Relaxed structures from a DFT study of Cd on Zn's site at the Zn core of the 30° Shockley partial in ZnTe (F-43m)

They can include metastable forms and reference structures, such as a clean host or a free molecule. Learned potentials proposed many of the starting structures, and made any amorphous part.

The defect in the dipole's cell (CdTe288Zn287), relaxed in r2SCAN:
576
Lattice="23.1802 -21.2111 1.0321 21.8721 21.2111 -1.1864 0 0 17.2967" pbc="T T T"
Te 11.876 10.102 -0.566
Zn 29.39 11.076 -0.528
Te 29.391 13.696 -0.493
Te 16.93 6.579 -0.39
Zn 19.422 7.468 -0.351
Zn 26.927 7.529 -0.411
Te 19.411 10.121 -0.383
Te 26.909 10.161 -0.432
Zn 14.388 10.962 -0.445
Zn 21.907 11.015 -0.378
Te 14.423 13.628 -0.431
Te 21.922 13.663 -0.355
Zn 16.931 14.521 -0.363
Zn 24.421 14.565 -0.386
Zn 24.517 3.978 -0.265
Te 24.455 6.618 -0.349
Te 24.461 17.207 -0.313
Zn 19.524 18.087 -0.257
Te 27.241 -0.455 -0.052
Zn 22.234 0.436 -0.068
Zn 29.67 0.507 -0.073
Zn 14.735 0.339 0.001
Te 24.929 -3.98 0.124
Zn 19.899 -3.098 0.108
Te 17.427 -3.984 0.17
Zn 27.415 -3.108 0.159
Te 32.585 -3.915 0.267
Te 15.008 -7.513 0.352
Zn 32.565 -6.614 0.37
Zn 12.474 -3.08 0.352
Zn 10.017 -6.626 0.587
Te 10.002 -4.023 0.64
Zn 35.124 -3.142 0.685
Te 40.192 -4.028 0.762
Zn 5.092 -3.09 0.808
Te 42.822 -0.464 0.905
Te 5.178 -0.444 0.929
Te 35.363 -0.449 0.956
Zn 2.734 0.456 1.029
Zn 40.366 0.451 0.962
Te 40.554 3.095 1.181
Zn 5.518 3.968 1.278
Zn 35.689 4.113 1.343
Te 35.675 6.719 1.408
Zn 33.171 0.738 1.547
Zn 8.108 7.457 1.484
Te 10.689 2.968 1.566
Te 33.18 3.296 1.6
Zn 30.65 7.598 1.616
Te 30.649 10.212 1.621
Zn 13.172 3.89 1.721
Te 13.153 6.564 1.674
Te 28.193 6.652 1.747
Te 15.654 10.102 1.725
Zn 25.654 11.043 1.738
Zn 28.155 14.585 1.685
Zn 28.225 4.023 1.824
Te 20.701 6.603 1.82
Zn 15.654 7.438 1.761
Zn 23.185 7.496 1.81
Te 23.165 10.14 1.782
Zn 18.154 10.991 1.777
Te 18.179 13.648 1.798
Te 25.661 13.679 1.765
Zn 20.683 14.542 1.815
Te 18.287 3.065 1.879
Te 25.783 3.087 1.908
Zn 20.765 3.955 1.904
Te 20.742 17.192 1.893
Zn 23.247 18.104 1.866
Zn 11.171 0.296 1.981
Te 23.507 -0.454 2.109
Te 30.971 -0.44 2.116
Zn 18.501 0.425 2.099
Zn 25.966 0.45 2.087
Te 16.053 -0.475 2.169
Te 26.154 -18.106 2.283
Zn 21.19 -17.212 2.311
Te 21.171 -3.98 2.28
Te 28.733 -3.972 2.337
Zn 16.166 -3.108 2.336
Zn 23.65 -3.099 2.269
Te 21.253 -14.567 2.389
Te 28.754 -14.581 2.405
Zn 23.762 -13.683 2.373
Te 23.777 -11.032 2.397
Zn 26.283 -10.161 2.417
Zn 18.784 -10.138 2.432
Te 18.751 -7.503 2.411
Te 26.271 -7.502 2.382
Zn 21.239 -6.623 2.364
Zn 28.776 -6.643 2.433
Zn 31.241 -3.12 2.378
Zn 16.31 -13.642 2.478
Te 31.301 -11.075 2.506
Te 16.29 -11.018 2.512
Zn 13.756 -6.644 2.529
Te 13.716 -4.03 2.482
Zn 33.809 -10.203 2.61
Te 33.823 -7.515 2.556
Zn 11.279 -10.138 2.678
Te 11.267 -7.523 2.722
Zn 36.344 -6.685 2.745
Te 36.4 -4.008 2.834
Zn 8.809 -3.101 2.845
Te 6.307 -3.999 2.945
Zn 38.937 -3.134 2.914
Te 8.86 -0.478 3.083
Te 39.091 -0.468 3.107
Zn 6.439 0.478 3.084
Zn 36.663 0.505 3.14
Zn 44.074 0.451 3.08
Te 1.478 -0.452 3.177
Te 6.777 3.106 3.444
Zn 39.356 4.016 3.357
Te 36.848 3.127 3.47
Zn 9.367 3.913 3.64
Zn 34.425 7.589 3.592
Te 9.353 6.584 3.671
Zn 31.884 4.135 3.782
Te 31.923 6.737 3.758
Zn 11.874 7.429 3.817
Te 11.881 10.114 3.761
Zn 29.389 11.078 3.798
Te 29.39 13.698 3.834
Te 14.509 3.043 3.938
Te 16.937 6.582 3.939
Zn 26.926 7.53 3.913
Te 19.415 10.122 3.943
Te 26.908 10.162 3.893
Zn 14.389 10.978 3.874
Zn 21.91 11.015 3.948
Te 14.419 13.648 3.879
Zn 24.424 14.566 3.938
Te 29.489 3.124 3.991
Zn 16.996 3.928 4.024
Te 24.453 6.619 3.975
Zn 19.428 7.47 3.976
Te 21.926 13.662 3.97
Zn 16.93 14.525 3.959
Te 24.468 17.207 4.009
Te 22.049 3.078 4.082
Zn 24.515 3.98 4.059
Zn 19.51 18.087 4.061
Te 12.355 -0.501 4.309
Te 19.779 -0.458 4.273
Te 27.241 -0.455 4.269
Zn 14.789 0.417 4.32
Zn 22.238 0.438 4.254
Zn 29.669 0.506 4.251
Te 24.937 -3.978 4.443
Zn 19.902 -3.099 4.432
Te 22.405 -18.112 4.464
Zn 24.928 -17.218 4.453
Te 24.999 -14.566 4.532
Te 22.502 -7.503 4.53
Zn 24.997 -6.631 4.532
Te 17.434 -3.992 4.498
Zn 27.429 -3.107 4.471
Te 17.521 -14.56 4.625
Zn 20.024 -13.673 4.56
Zn 27.52 -13.701 4.569
Te 20.027 -11.031 4.588
Te 27.539 -11.037 4.585
Zn 22.526 -10.151 4.558
Te 30.058 -7.507 4.611
Zn 17.492 -6.625 4.577
Te 32.579 -3.921 4.593
Zn 12.456 -3.108 4.634
Zn 30.057 -10.188 4.663
Zn 15.038 -10.144 4.688
Te 15.013 -7.523 4.681
Zn 32.564 -6.619 4.694
Te 12.537 -11.007 4.823
Zn 10.02 -6.642 4.907
Te 10.003 -4.032 4.979
Zn 35.116 -3.144 4.972
Te 40.171 -4.025 5.069
Zn 5.098 -3.091 5.127
Te 42.815 -0.465 5.23
Te 5.186 -0.445 5.237
Te 35.357 -0.453 5.276
Zn 40.358 0.449 5.286
Zn 2.741 0.457 5.346
Zn 10.045 0.297 5.406
Te 40.549 3.093 5.504
Zn 5.534 3.964 5.618
Zn 35.69 4.101 5.658
Te 35.676 6.71 5.73
Te 10.586 2.96 5.808
Zn 8.117 7.439 5.843
Zn 33.166 0.734 5.868
Te 33.18 3.292 5.924
Zn 30.652 7.592 5.935
Te 30.65 10.208 5.944
Te 13.127 6.511 5.999
Te 15.646 10.084 6.04
Zn 28.145 14.58 6.013
Zn 13.135 3.807 6.054
Zn 28.224 4.023 6.145
Te 20.703 6.603 6.147
Te 28.192 6.652 6.071
Zn 15.629 7.414 6.083
Zn 23.187 7.495 6.136
Te 23.164 10.138 6.109
Zn 18.146 10.982 6.1
Zn 25.651 11.038 6.064
Te 18.177 13.642 6.117
Te 25.655 13.673 6.091
Zn 20.681 14.539 6.137
Te 18.295 3.065 6.21
Te 25.782 3.087 6.23
Zn 20.771 3.956 6.231
Te 20.743 17.191 6.206
Zn 23.25 18.103 6.186
Te 23.505 -0.454 6.433
Te 30.967 -0.443 6.439
Zn 18.506 0.423 6.417
Zn 25.964 0.449 6.41
Te 16.058 -0.468 6.485
Te 26.164 -18.107 6.607
Zn 21.186 -17.212 6.635
Te 21.171 -3.981 6.603
Zn 16.155 -3.106 6.647
Zn 23.649 -3.1 6.586
Te 21.25 -14.568 6.713
Te 28.759 -14.585 6.736
Zn 23.759 -13.684 6.696
Te 23.775 -11.032 6.72
Zn 26.281 -10.161 6.739
Te 18.751 -7.505 6.737
Te 26.269 -7.503 6.704
Zn 21.238 -6.624 6.687
Te 28.729 -3.973 6.657
Zn 31.237 -3.124 6.702
Zn 16.309 -13.646 6.802
Te 31.303 -11.086 6.842
Te 16.29 -11.022 6.838
Zn 18.784 -10.14 6.757
Zn 13.753 -6.627 6.843
Zn 28.773 -6.643 6.753
Te 13.701 -4.013 6.798
Zn 33.806 -10.202 6.937
Te 33.821 -7.516 6.881
Zn 11.278 -10.132 7.002
Te 11.266 -7.517 7.05
Zn 36.343 -6.685 7.064
Te 36.397 -4.009 7.118
Zn 8.769 -3.063 7.151
Zn 38.934 -3.135 7.231
Te 6.289 -4.009 7.271
Te 39.086 -0.47 7.431
Zn 6.478 0.388 7.406
Zn 44.079 0.449 7.401
Te 1.486 -0.453 7.497
Te 8.871 -0.511 7.544
Zn 36.658 0.502 7.464
Zn 39.354 4.013 7.681
Te 6.762 3.051 7.781
Te 36.846 3.124 7.793
Zn 34.425 7.588 7.911
Zn 9.353 3.778 7.985
Te 9.361 6.5 8.012
Zn 31.884 4.133 8.107
Te 31.923 6.735 8.081
Zn 11.861 7.413 8.134
Te 11.876 10.099 8.081
Zn 29.389 11.076 8.12
Zn 26.926 7.529 8.238
Te 26.908 10.161 8.218
Zn 14.388 10.96 8.188
Te 14.424 13.626 8.185
Te 29.391 13.696 8.156
Te 14.493 3.005 8.266
Te 29.488 3.124 8.313
Zn 16.968 3.919 8.34
Te 16.93 6.579 8.26
Te 24.454 6.618 8.301
Zn 19.422 7.468 8.299
Te 19.411 10.121 8.267
Zn 21.906 11.015 8.272
Te 21.922 13.663 8.295
Zn 16.93 14.521 8.277
Zn 24.42 14.565 8.264
Te 24.462 17.207 8.337
Te 22.052 3.076 8.409
Zn 24.517 3.978 8.384
Zn 19.521 18.086 8.375
Te 12.339 -0.552 8.503
Te 19.772 -0.457 8.6
Te 27.237 -0.456 8.591
Zn 14.736 0.339 8.649
Zn 22.233 0.435 8.579
Zn 29.666 0.506 8.572
Te 22.405 -18.113 8.785
Zn 24.927 -17.22 8.772
Te 17.427 -3.985 8.818
Te 24.924 -3.982 8.763
Zn 19.898 -3.099 8.755
Zn 27.409 -3.11 8.783
Te 17.521 -14.563 8.949
Te 24.995 -14.567 8.854
Zn 20.023 -13.675 8.884
Zn 27.514 -13.698 8.89
Te 20.025 -11.034 8.913
Te 27.536 -11.035 8.908
Zn 22.524 -10.154 8.882
Te 22.499 -7.507 8.853
Te 30.054 -7.501 8.933
Zn 17.489 -6.619 8.9
Zn 24.994 -6.635 8.855
Te 32.574 -3.92 8.915
Zn 30.051 -10.177 8.982
Zn 15.037 -10.138 9.009
Te 15.008 -7.515 9
Zn 32.563 -6.62 9.018
Zn 12.474 -3.08 9.001
Te 12.537 -11.007 9.143
Zn 10.016 -6.625 9.236
Te 10.002 -4.023 9.29
Zn 35.119 -3.15 9.262
Te 40.188 -4.028 9.375
Zn 5.093 -3.09 9.458
Te 42.817 -0.465 9.549
Te 35.359 -0.459 9.605
Te 5.178 -0.444 9.578
Zn 40.359 0.448 9.609
Zn 2.733 0.455 9.677
Te 40.552 3.093 9.827
Zn 5.518 3.966 9.926
Zn 35.686 4.11 9.976
Te 35.674 6.717 10.051
Zn 8.107 7.453 10.132
Zn 33.167 0.729 10.191
Te 10.689 2.968 10.215
Te 33.18 3.288 10.25
Te 13.152 6.565 10.322
Zn 30.652 7.595 10.256
Te 30.65 10.209 10.266
Zn 28.154 14.585 10.334
Zn 13.172 3.891 10.369
Te 28.193 6.65 10.395
Zn 15.652 7.445 10.408
Te 15.649 10.109 10.369
Te 23.164 10.14 10.432
Zn 18.15 10.995 10.425
Zn 25.653 11.043 10.387
Te 18.173 13.653 10.444
Te 25.66 13.679 10.414
Te 18.287 3.066 10.529
Zn 28.225 4.021 10.47
Te 20.701 6.603 10.47
Zn 23.185 7.496 10.459
Zn 20.678 14.544 10.462
Te 20.732 17.195 10.535
Zn 23.239 18.103 10.512
Zn 11.171 0.296 10.629
Te 25.784 3.085 10.555
Zn 20.765 3.955 10.553
Zn 18.501 0.425 10.748
Zn 25.966 0.447 10.734
Te 16.054 -0.475 10.818
Te 23.507 -0.456 10.757
Te 30.96 -0.441 10.76
Te 26.153 -18.108 10.931
Te 21.172 -3.981 10.926
Zn 23.651 -3.101 10.913
Zn 21.188 -17.214 10.958
Te 21.25 -14.569 11.037
Zn 23.759 -13.687 11.021
Te 23.772 -11.035 11.044
Te 26.26 -7.509 11.028
Zn 21.238 -6.624 11.011
Te 28.692 -3.983 10.97
Zn 16.168 -3.108 10.985
Zn 31.183 -3.124 10.992
Te 28.753 -14.584 11.053
Zn 16.308 -13.643 11.124
Zn 26.278 -10.167 11.064
Zn 18.784 -10.139 11.08
Te 18.751 -7.504 11.058
Zn 28.764 -6.653 11.077
Te 13.717 -4.03 11.13
Te 31.299 -11.08 11.155
Te 16.289 -11.019 11.159
Te 33.821 -7.523 11.203
Zn 13.756 -6.644 11.177
Zn 33.807 -10.209 11.257
Zn 11.279 -10.138 11.325
Te 11.267 -7.524 11.37
Zn 36.353 -6.716 11.369
Te 36.455 -4.056 11.351
Zn 8.808 -3.1 11.495
Zn 38.96 -3.135 11.538
Te 6.306 -3.999 11.594
Te 8.86 -0.478 11.732
Zn 44.07 0.449 11.726
Zn 6.439 0.477 11.733
Te 1.475 -0.453 11.824
Te 39.089 -0.469 11.755
Zn 36.674 0.534 11.772
Zn 39.363 4.026 12.002
Te 6.777 3.105 12.093
Te 36.854 3.151 12.109
Zn 34.427 7.589 12.238
Zn 9.367 3.912 12.289
Te 9.353 6.583 12.32
Zn 31.88 4.143 12.425
Te 31.922 6.744 12.403
Te 11.88 10.114 12.41
Zn 29.39 11.077 12.444
Zn 11.873 7.429 12.466
Te 26.909 10.162 12.541
Zn 14.387 10.983 12.523
Te 14.414 13.653 12.528
Te 29.391 13.697 12.481
Te 14.509 3.044 12.587
Te 29.489 3.124 12.638
Te 16.934 6.588 12.587
Te 24.455 6.618 12.623
Zn 19.427 7.473 12.625
Zn 26.927 7.529 12.561
Te 19.411 10.125 12.591
Zn 21.907 11.017 12.596
Te 21.921 13.664 12.618
Zn 16.927 14.53 12.607
Zn 24.42 14.566 12.587
Te 22.051 3.077 12.731
Zn 16.995 3.933 12.672
Zn 24.516 3.978 12.707
Te 24.461 17.208 12.657
Zn 19.505 18.087 12.708
Te 19.78 -0.458 12.922
Te 27.239 -0.456 12.919
Zn 22.239 0.437 12.903
Zn 29.667 0.505 12.899
Te 12.356 -0.501 12.958
Zn 14.789 0.418 12.968
Te 22.402 -18.114 13.111
Zn 24.924 -17.222 13.101
Te 17.437 -3.992 13.147
Te 24.93 -3.98 13.093
Zn 19.905 -3.1 13.081
Zn 27.419 -3.108 13.12
Te 24.994 -14.571 13.18
Zn 20.026 -13.67 13.208
Zn 27.515 -13.71 13.218
Te 20.026 -11.029 13.237
Te 27.528 -11.049 13.234
Zn 22.525 -10.151 13.206
Te 22.5 -7.504 13.178
Zn 17.494 -6.625 13.225
Zn 24.994 -6.633 13.181
Te 32.428 -3.975 13.216
Te 17.524 -14.553 13.272
Zn 30.045 -10.208 13.311
Zn 15.039 -10.143 13.335
Te 15.014 -7.522 13.329
Te 30.032 -7.533 13.259
Zn 32.534 -6.659 13.337
Zn 12.457 -3.108 13.282
Te 12.538 -11.007 13.47
Zn 10.021 -6.642 13.555
Te 10.003 -4.033 13.628
Cd 35.092 -3.157 13.627
Te 40.165 -4.02 13.716
Zn 5.093 -3.092 13.775
Te 42.815 -0.465 13.878
Te 5.185 -0.445 13.885
Te 35.375 -0.33 13.946
Zn 40.36 0.452 13.935
Zn 2.739 0.456 13.993
Zn 10.045 0.297 14.055
Te 40.548 3.097 14.151
Zn 5.534 3.962 14.267
Zn 35.692 4.108 14.306
Te 35.678 6.718 14.378
Zn 33.149 0.779 14.531
Te 10.587 2.96 14.457
Zn 8.117 7.437 14.492
Te 33.171 3.331 14.579
Te 13.127 6.513 14.648
Zn 30.653 7.595 14.583
Te 30.651 10.211 14.591
Zn 13.135 3.809 14.702
Te 28.194 6.652 14.719
Zn 15.627 7.42 14.733
Te 15.641 10.092 14.693
Zn 18.142 10.986 14.749
Zn 25.652 11.038 14.711
Te 25.654 13.673 14.738
Zn 28.145 14.579 14.66
Zn 28.226 4.023 14.795
Te 20.704 6.603 14.794
Zn 23.187 7.496 14.783
Te 23.163 10.138 14.755
Te 18.172 13.647 14.768
Zn 20.677 14.542 14.786
Zn 23.243 18.103 14.835
Te 18.295 3.066 14.857
Te 25.784 3.086 14.879
Zn 20.771 3.956 14.879
Te 20.734 17.194 14.859
Te 16.059 -0.468 15.133
Te 23.507 -0.455 15.084
Te 30.969 -0.438 15.088
Zn 18.507 0.424 15.064
Zn 25.966 0.448 15.062
Zn 23.653 -3.1 15.24
Te 26.163 -18.107 15.255
Zn 21.185 -17.212 15.283
Zn 23.759 -13.684 15.345
Zn 21.24 -6.623 15.337
Te 21.174 -3.98 15.254
Te 28.704 -3.975 15.317
Zn 16.156 -3.106 15.295
Te 21.25 -14.567 15.361
Te 28.759 -14.587 15.385
Te 23.773 -11.033 15.369
Zn 26.279 -10.163 15.389
Zn 18.786 -10.138 15.406
Te 18.752 -7.503 15.386
Te 26.264 -7.505 15.354
Zn 28.768 -6.645 15.404
Te 13.702 -4.013 15.446
Zn 31.205 -3.123 15.367
Zn 16.311 -13.641 15.451
Te 31.303 -11.088 15.491
Te 16.292 -11.018 15.486
Te 33.821 -7.512 15.528
Zn 13.754 -6.627 15.492
Zn 33.806 -10.2 15.585
Zn 11.28 -10.133 15.651
Te 11.268 -7.518 15.698
Zn 36.353 -6.707 15.734
Zn 8.768 -3.064 15.798
Te 6.287 -4.01 15.918
Te 36.466 -4.044 15.901
Zn 38.972 -3.131 15.907
Zn 44.079 0.45 16.05
Te 1.486 -0.453 16.146
Te 39.095 -0.464 16.085
Zn 6.477 0.388 16.054
Zn 36.681 0.54 16.137
Te 8.87 -0.511 16.191
Zn 39.363 4.024 16.332
Te 6.761 3.051 16.429
Te 36.852 3.153 16.45
Zn 9.353 3.779 16.634
Zn 34.428 7.59 16.562
Te 9.361 6.501 16.662
Te 31.921 6.75 16.735
Zn 31.877 4.151 16.764
Zn 11.861 7.415 16.783
Te 14.493 3.005 16.914
Te 29.488 3.126 16.964
Zn 16.968 3.919 16.987
Te 22.052 3.077 17.056
Te 12.339 -0.552 17.151
Te 19.772 -0.457 17.248
Te 22.405 -18.112 17.434
Zn 24.926 -17.219 17.42
Te 24.996 -14.566 17.502
Zn 20.027 -13.67 17.533
Zn 27.514 -13.696 17.539
Zn 22.527 -10.151 17.532
Te 22.502 -7.504 17.503
Zn 17.49 -6.618 17.549
Zn 24.996 -6.633 17.507
Te 17.525 -14.554 17.598
Te 20.028 -11.03 17.562
Te 27.537 -11.033 17.556
Zn 30.052 -10.174 17.63
Te 30.057 -7.497 17.582
Zn 15.038 -10.136 17.658
Te 12.539 -11.005 17.793
